Simulation summary

| Formula | Space group | Method | Remark | Result |
|---|---|---|---|---|
| HfTaF6 | Fm-3m | PBEsol | doubtful: a missing or small moment may come from starting with too little spin, or none | lowest Γ-point phonon frequency excluding acoustic modes (imaginary reported as negative) 88.40 cm^-1 |
| Hf2S4Se4SnTi | C2/m, monoclinic | SG4 | - | DOS near E_F (about ±0.4 eV) 0.184 states/eV per atom |
| KNa2TlBrCl3 | Pm | PET-OMat-S+D3(BJ) (machine-learned potential) | - | shear modulus (VRH average) 11.00 GPa; Hill-averaged Young's modulus 28.28 GPa; frequency of the highest optical mode at Γ in the computed cell 178.5 cm^-1; mixing enthalpy with respect to P2/m KNa2TlCl4 and P2/m KNa2TlBr4 3.087 meV per atom; Poisson's ratio (Voigt–Reuss–Hill average) 0.286; polycrystalline longitudinal sound velocity 3.198 km/s |
| ScRhPt2 intermetallic | P4/mmm, tetragonal | r2SCAN | - | atomic volume 15 Å³ per atom |
| FePd2Cu | P4/mmm | LDA | - | magnetic moment 0.9 μB/atom |
| K2AuAgS2 (potassium gold silver sulfide) | C2/m, monoclinic | SevenNet-l3i5 (machine-learned potential) | without LO-TO splitting | top zone-centre optical mode 357 cm^-1 |
| ZnRhF6 | R-3 | r2SCAN | - | magnetic moment 0.1 μB/atom |
| CMo2 | P-3m1, trigonal | PBEsol | - | lowest Γ-point phonon frequency excluding acoustic modes (imaginary reported as negative) 200.9 cm^-1 |